1. cubic perovskite SrTaO3 (No. 221): r2SCAN meta-GGA lowest zone-center optical phonon frequency (negative if imaginary) 92.75 cm-1
2. tetragonal SnSiO4 (No. 113): DFT (PBE) lowest zone-center optical phonon frequency (negative if imaginary) 152.5 cm-1, mean electronic dielectric constant ε_∞ 4.131, directionally averaged long-wavelength refractive index 2.033
3. Sn2GeSi (P-4m2), -0.5% biaxial strain in the (001) plane: PBE+D3 lowest zone-center optical phonon frequency (negative if imaginary) 55.69 cm-1
4. trigonal Na2GaAlO4 (No. 164): DFT (PBEsol) lowest zone-center optical phonon frequency (negative if imaginary) -152.0 cm-1, mean electronic dielectric constant ε_∞ 3.794, directionally averaged long-wavelength refractive index 1.948
5. rhombohedral CdZnSe2 (No. 160), under biaxial strain of +4.5% in the (0001) plane, other dimensions fixed: Stillinger-Weber (force field) lowest zone-center optical phonon frequency (negative if imaginary) 73.20 cm-1
6. orthorhombic TiSiO4 (No. 65), (001)-plane biaxial strain: +3%: rigid-ion Morse (force field) lowest zone-center optical phonon frequency (negative if imaginary) 140.1 cm-1
7. GaAl2AsSb2 (Imm2), at 6 GPa: PET-OMat-S (machine-learned potential) lowest zone-center optical phonon frequency (negative if imaginary) 50.95 cm-1
8. rock-salt BaSe (No. 225), (001)-plane biaxial strain: +2.4%: DFT (PBEsol) lowest zone-center optical phonon frequency (negative if imaginary) 85.99 cm-1
9. monoclinic In2Hf2O7 (No. 12): DFT (PBE) lowest zone-center optical phonon frequency (negative if imaginary) 44.18 cm-1
10. YIn2GaO6 (R3): DFT (PBE) lowest zone-center optical phonon frequency (negative if imaginary) 130.9 cm-1
11. trigonal WMoN2 (No. 164): SevenNet-l3i5 (machine-learned potential) lowest zone-center optical phonon frequency (negative if imaginary) -101.6 cm-1
12. trigonal InAl2Sb3 (No. 156), pressurized to 3 GPa: MACE-MPA-0+D3(BJ) (machine-learned potential) lowest zone-center optical phonon frequency (negative if imaginary) 32.49 cm-1
13. tetragonal Ag2GaAlS4 (No. 82), (001)-plane biaxial strain: +1.6%: DFT (PBEsol) lowest zone-center optical phonon frequency (negative if imaginary) 34.92 cm-1
14. monoclinic PdPt3Se3Te (No. 6): DFT (PBEsol) lowest zone-center optical phonon frequency (negative if imaginary) 20.49 cm-1
15. tetragonal Cd5Se2Te3 (No. 119): Stillinger-Weber (force field) lowest zone-center optical phonon frequency (negative if imaginary) 43.63 cm-1
16. tetragonal Ga3AsSb2 (No. 119), +1.2% uniaxial deformation along [001]: MACE-MPA-0+D3(BJ) (machine-learned potential) lowest zone-center optical phonon frequency (negative if imaginary) 53.70 cm-1
17. L10 TiGa, (001)-plane biaxial strain: +2.4%: DFT (PBE) lowest zone-center optical phonon frequency (negative if imaginary) 188.8 cm-1
18. cubic CdZrO3 (No. 221), same cell size and shape as CaZrO3: r2SCAN meta-GGA lowest zone-center optical phonon frequency (negative if imaginary) -219.6 cm-1
19. tetragonal Cd2MgMoO6 (No. 87), same cell size and shape as Sr2MgMoO6: DFT (PBE) lowest zone-center optical phonon frequency (negative if imaginary) -172.1 cm-1, mean electronic dielectric constant ε_∞ 7.123, directionally averaged long-wavelength refractive index 2.669
20. Na6PBi (P-6m2): PET-OMAD-S (machine-learned potential) lowest zone-center optical phonon frequency (negative if imaginary) 55.56 cm-1
21. tetragonal InAlN2 (No. 122), (001)-plane biaxial strain: +1.2%: DFT (PBEsol) lowest zone-center optical phonon frequency (negative if imaginary) 148.6 cm-1
22. hexagonal FeBC (No. 187): MACE-MPA-0 (machine-learned potential) lowest zone-center optical phonon frequency (negative if imaginary) -146.1 cm-1
23. trigonal In4GaAlSb6 (No. 156): r2SCAN meta-GGA lowest zone-center optical phonon frequency (negative if imaginary) 24.64 cm-1
24. orthorhombic SiGe (No. 53), under biaxial strain of -3% in the (001) plane, other dimensions fixed: DFT (PBEsol) lowest zone-center optical phonon frequency (negative if imaginary) 60.00 cm-1